With r2SCAN+U, we obtain for CoKO<sub>8</sub>Se<sub>2</sub> (P-3, trigonal) a band gap pressure coefficient of 30.7 meV/GPa, a calculated dE_g/d ln V of -0.76 eV, a calculated V(∂E<sub>g</sub>^dir/∂V) of -0.87 eV and a B of 24.7 GPa.
With r²SCAN, we obtain for AgF<sub>8</sub>Zn<sub>3</sub> (Cm, monoclinic) a band gap pressure coefficient of -21.6 meV/GPa, a calculated V(∂E<sub>g</sub>^dir/∂V) of 1.42 eV, a volume dependence of the magnetic moment, ∂ln m/∂ln V of -0.05 and a B of 43.6 GPa.
Calculations on Ba<sub>2</sub>Fe<sub>3</sub>O<sub>8</sub> (P-1, triclinic) with r2SCAN+U yield a band gap pressure coefficient of -5.8 meV/GPa, a calculated dE_g/d ln V of 0.51 eV, a calculated V(∂E<sub>g</sub>^dir/∂V) of 0.36 eV and a volume dependence of the magnetic moment, ∂ln m/∂ln V of 0.22.
With r²SCAN, we obtain for Ca<sub>2</sub>N<sub>5</sub>TaW (Cmc2<sub>1</sub>, orthorhombic) a band gap pressure coefficient of -214 meV/GPa, a calculated dE_g/d ln V of 11.2 eV, a calculated V(∂E<sub>g</sub>^dir/∂V) of 11.8 eV and a B of 52.2 GPa.
With r2SCAN+U, we obtain for AsCaMn<sub>2</sub>O<sub>4</sub> (C2, monoclinic) a band gap pressure coefficient of -19.0 meV/GPa, a calculated dE_g/d ln V of 1.57 eV, a calculated V(∂E<sub>g</sub>^dir/∂V) of 0.72 eV and a volume dependence of the magnetic moment, ∂ln m/∂ln V of 0.09.